formula & system & functional & remark & result \\
\hline
NH$_{2}$NH on CO-precovered Ir(111) (7.8 CO/nm²) & 1.03 nm² cell & r2SCAN+rVV10//rev-vdW-DF2 & the same calculation in rev-vdW-DF2 missed its lab check on clean surfaces; the layer rearranges into a higher form than its reference, and a lower one may exist & energy of formation from NH$_{3}$(g) and H$_{2}$(g) 0.67 eV; change in adsorption energy relative to the clean surface (positive = weaker binding) 0.40 eV \\
an As vacancy near the interface of Al2O3 on As-terminated GaAs(001) & 3.6 Å into the GaAs from interface 1, the upper As-terminated (001) face of GaAs against Al2O3, at a site bonded to 4 Ga, Fermi level at the VBM of GaAs, against grey As & DFT (r2SCAN) & one site in one model; not checked against measurements & formation energy (q = +3) 3.37 eV; formation energy (q = +2) 3.36 eV \\
a Ge vacancy near the interface of Al2O3 on Ge(001) & 7.6 Å into the Ge from interface 1, the upper (001) face of Ge against Al2O3, at a site bonded to 4 Ge, Fermi level at the VBM of Ge, against Ge & HISS & one site in one model; a nearby site is lower; a lower state of another sort isn't counted; not converged with the cell's size; not checked against measurements & formation energy (q = -3) 4.81 eV \\
Me-amd adsorbed on Ru(10-15) precovered with 17.7 Si per nm² & 1.35 nm² cell, Me-amd: N,N'-dimethylacetamidinate & r2SCAN+rVV10//rev-vdW-DF2 & the same calculation in rev-vdW-DF2 missed its lab check on clean surfaces; the surface itself rearranges; the layer rearranges into a lower form than its reference; the layer is metastable & formation energy E$_{f}$ with respect to gaseous CH$_{4}$, NH$_{3}$ and H$_{2}$ 2.45 eV; change in adsorption energy relative to the clean surface (positive = weaker binding) 0.22 eV \\
O adatom on Mo(321) precovered with 3.6 N(CH$_{3}$)$_{2}$ per nm² & 1.11 nm² cell & r2SCAN+rVV10//rev-vdW-DF2 & the same calculation in rev-vdW-DF2 missed its lab check on clean surfaces & energy of formation from H$_{2}$O(g) and H$_{2}$(g) -1.84 eV; change in adsorption energy relative to the clean surface (positive = weaker binding) 0.11 eV \\
Ni(CH3CH(CH2)NC(CH3)NCH(CH3)CH3)(iPr-amd) adsorbed on Ni/Si-terminated NiSi(010) (axes b < a < c) & iPr-amd: N,N'-diisopropylacetamidinate & rev-vdW-DF2 & this method missed its lab check; the surface itself rearranges; some starts fell apart, so it may be short-lived & formation energy relative to Ni(s), CH$_{4}$(g), NH$_{3}$(g) and H$_{2}$(g) 10.25 eV \\
Ir(CH$_{2}$CHCH$_{2}$)(ads) on (Al,Ir)-terminated IrAl(110) with AlCl(ads) already present at 5.9 nm⁻² & 1.02 nm² cell & rev-vdW-DF2 & this method missed its lab check on clean surfaces; an adsorbed state may be short-lived & formation energy with Ir(s), CH$_{4}$(g) and H$_{2}$(g) as reference states 1.66 eV; change in adsorption energy relative to the clean surface (positive = weaker binding) -1.41 eV \\
CH$_{2}$CH$_{2}$I on Rh(111) with 1.3 hfac nm⁻² preadsorbed & 1.57 nm² cell, hfac: hexafluoroacetylacetonate & rev-vdW-DF2 & this method missed its lab check on clean surfaces; an adsorbed state may be short-lived & formation energy E$_{f}$ with respect to gaseous CH$_{4}$, HI and H$_{2}$ 0.30 eV \\
O-vacancy defect near the SiO$_{2}$–4H-SiC(1$\bar{1}$00) interface & 2.0 Å into the amorphous SiO2 from interface 1, at a site bonded to 2 Si, Fermi level at the VBM of 4H-SiC, against O2 molecules & HISS & one site in one model; not checked against measurements & formation energy (q = +2) 5.90 eV; formation energy (q = +1) 6.07 eV \\
F on O's site in amorphous Ga-Zn oxide (Ga:Zn = 2:1) & mean over 6 sites with 1 Ga + 1 Zn around the defect's anion, Fermi level at the conduction band minimum, against ½F2 and ½O2 & hybrid DFT (HSE06) & a learned potential made the glass; not checked against measurements & defect formation energy, q = +1 -0.35 eV \\
CH$_{3}$C(CH$_{3}$)CH$_{3}$ on Al/Ru-terminated RuAl(110) & - & RPBE//rev-vdW-DF2 & the same calculation in rev-vdW-DF2 missed its lab check; some starts fell apart, so it may be short-lived & energy of formation from CH$_{4}$(g) and H$_{2}$(g) 3.75 eV \\
substitutional aluminum (Al_Ga) near the interface in an amorphous HfO$_{2}$-on-InGa$_{3}$Zn$_{2}$O$_{8}$ stack, both layers amorphous & 0.6 Å into the amorphous InGa3Zn2O8 from interface 2, at a site bonded to 4 O, Fermi level at the VBM of amorphous InGa3Zn2O8, against fcc Al and α-Ga & HISS & one site in one model; a hybrid's energy for a metal is a doubtful reference; not checked against measurements & formation energy (q = 0) -2.88 eV \\